DFT results

* the reaction OH* → H* + O* on Mo(110) precovered with 10.7 O per nm², 1.12 nm² cell: rev-vdW-DF2 (remark: this method missed its lab check on clean surfaces' barriers; the layer rearranges into a lower form than its reference; the layer has a lower arrangement that the search missed) transition-state energy relative to the separately adsorbed products 1.72 eV
* dissociation step *RhH(PF$_3$)$_4$ → *RhH(PF$_3$)$_3$ + *PF$_3$ on P/Rh(111) with 5.1 P atoms per nm² already on the surface, surface cell area 1.57 nm²: optB88-vdW//rev-vdW-DF2 (remark: the same calculation in rev-vdW-DF2 missed its lab check on clean surfaces' barriers; the surface itself rearranges) transition-state energy relative to the separately adsorbed products 2.38 eV